DFT results

RbBa2CrBr8 in P2/m / r2SCAN+U+rVV10 shifted to the HSE06 gap / long-wavelength refractive index 1.85 / ε_inf 3.43 / real refractive index (589 nm) 1.91 / long-wavelength refractive-index anisotropy 0.031 / birefringence value (Δn) at λ = 589 nm 0.035 / Abbe coefficient 16
Na3CuH4 in Pmn21 / r²SCAN / r2SCAN gap without SOC 2.42 eV
C10H17N7O2 in P-1 / r2SCAN+rVV10 / energy above the convex hull 291 meV atom⁻¹ / cohesive energy of the solid 4.42 eV/atom / D_calc 1.42 g/cc
Sn6SbTe3S2 in C2/m / r2SCAN+rVV10 / density of states at the Fermi energy 0.33 per eV per atom
TlCaCuCl4 in P21/m / r2SCAN+rVV10 / Bader volume averaged over Tl sites 30.6 Å^3 / Bader volume averaged over Ca sites 13.4 Å^3 / Bader volume averaged over Cu sites 13.3 Å^3 / Bader volume averaged over Cl sites 28.6 Å^3
SrB2Se6 in Cmc21 / r2SCAN+rVV10 shifted to the HSE06 gap / long-wavelength refractive index 2.41 / ε_inf 5.81 / real refractive index (589 nm) 2.56 / long-wavelength refractive-index anisotropy 0.228 / birefringence value (Δn) at λ = 589 nm 0.291 / Abbe coefficient 11
Cu7Zn4Al in P-1 / r²SCAN / density of states at the Fermi energy 0.26 per eV per atom
Sr2Au2Ga in C2/m / r²SCAN / bandwidth of hyperbolic dispersion 0.00 eV / mean imaginary part of the interband dielectric function from 800 to 2500 nm 33